Simulation summary

* wurtzite silicon carbide: PBE energy relative to the R3m structure 3.33 meV/atom